Calculated properties

compound	theory	remark	result
AlAs(110) (F-43m) grown on ZnSe(110) (F-43m)	r2SCAN+rVV10	-	work of separation per unit area 1.53 J m⁻²; minimum interfacial distance 2.40 Å; interface dipole (ID) 0.109 eV
P63/mmc Nb2AlC(0001) on I41/a CaZnF4(101)	r2SCAN+rVV10	this method failed a lab check: work of separation	work of separation per unit area 1.97 J m⁻²
KF(100) (Fm-3m) grown on InTaO4(110) (P2/c)	r2SCAN+rVV10	-	work of separation per unit area 0.608 J m⁻²; minimum interfacial distance 2.02 Å; interface dipole (ID) -1.08 eV
Mo(110) on W2C(111) (ζ-Fe2N structure)	r2SCAN+rVV10	-	interface separation energy 4.64 J m⁻²; Wad (capped at 2γ_metal) 4.64 J m⁻²; contact angle (CA) 67.9 deg; equilibrium interfacial distance d0 1.64 Å
Pm-3m Na3OCl(100) on I4/mmm Ca4P2O(001)	r2SCAN+rVV10	-	work of separation per unit area 1.74 J m⁻²; minimum interfacial distance 2.17 Å; interface dipole (ID) -0.417 eV
I4/mmm MoSi2(001) on Fm-3m BaS(100)	r2SCAN+rVV10	this method failed a lab check: work of separation	work of separation per unit area 0.660 J m⁻²
YGe(010) (Cmcm) grown on CaB2O4(001) (Pbcn)	r2SCAN+rVV10	this method failed a lab check: work of separation	work of separation per unit area 0.730 J m⁻²
KCl(110) (Fm-3m) grown on SiGe(110) (F-43m)	r2SCAN+rVV10	-	work of separation per unit area 0.365 J m⁻²; minimum interfacial distance 2.18 Å; interface dipole (ID) -1.48 eV
AlAs(110) (F-43m) grown on CaSnO3(001) (Pnma)	r2SCAN+rVV10	-	work of separation per unit area 2.00 J m⁻²; minimum interfacial distance 1.85 Å; interface dipole (ID) 1.10 eV
Mo(110) (Im-3m) grown on YF3(010) (Pnma)	r2SCAN+rVV10	this method failed a lab check: work of separation	work of separation per unit area 0.811 J m⁻²
PbF4(001) (I4/mmm) grown on SiC(110) (F-43m), coincidence cell 2	r2SCAN+rVV10	-	work of separation per unit area 3.57 J m⁻²; minimum interfacial distance 1.44 Å; interface dipole (ID) 2.91 eV
MgF2(110) (P42/mnm) grown on SiC2N4(110) (Pn-3m)	r2SCAN+rVV10	-	work of separation per unit area 0.139 J m⁻²; minimum interfacial distance 2.19 Å; interface dipole (ID) 2.38 eV